WC predicts that Ta3NbV2C6 (P4mm) has a density of states within about 0.4 eV of the Fermi level of 0.457 states/eV per atom.

rVV10 predicts that TiSn3Te8 (P2/m) has a density of states within about 0.4 eV of the Fermi level of 0.636 states/eV per atom, a shear modulus (Hill average) of 12.58 GPa, a Young's modulus (Hill average) of 33.88 GPa, a highest zone-centre vibration of the computed cell of 207.9 cm⁻¹ and a Poisson's ratio (Hill average) of 0.346.